DFT results

hafnium niobium nickel silicide Hf<sub>2</sub>NbNiSi<sub>4</sub> (space group Pm) by r2SCAN meta-GGA => mean distance from the Nb site to its 8 nearest neighbours 2.758 Å